{"formula": "ScAlB2N4", "sg": "Pm", "xc": "GGA-PBEsol", "volume [Å³ per atom]": 8.8}
{"formula": "Au4Ag2ZnCd", "sg": "I4/mmm", "case": "+2% uniaxial strain along [110]", "xc": "GGA-PBEsol", "remark": "without LO-TO splitting", "highest zone-center phonon frequency [cm⁻¹]": 165}
{"formula": "TiTaAgC", "sg": "R3m", "xc": "r²SCAN", "formation energy [eV per atom]": -0.45}
{"formula": "HfMo2TiN2", "sg": "Pm", "xc": "GGA-PBEsol", "resistivity at 300 K [μΩ cm]": 26.5}